{"compound": "LiAl(CN2)2", "space_group": "C2/m", "method": "DFT (LDA)", "density [g/cm³]": 2.55}
{"compound": "YAlSi", "space_group": "Cmcm", "method": "DFT-r2SCAN", "density [g/cm³]": 4.07, "energy above competing phases [meV/atom]": -10, "cohesive energy [eV/atom]": 4.79, "states at Fermi level [per eV per atom]": 0.28}
{"compound": "RbC₃", "space_group": "P-3m1, trigonal", "method": "DFT-r2SCAN", "density [g/cm³]": 2.50, "energy above competing phases [meV/atom]": 24, "cohesive energy [eV/atom]": 5.92, "states at Fermi level [per eV per atom]": 0.40}
{"compound": "Sr₂ZrTeO₆", "space_group": "C2/m, monoclinic", "method": "DFT-r2SCAN", "density [g/cm³]": 5.63, "energy above competing phases [meV/atom]": 162, "cohesive energy [eV/atom]": 5.55}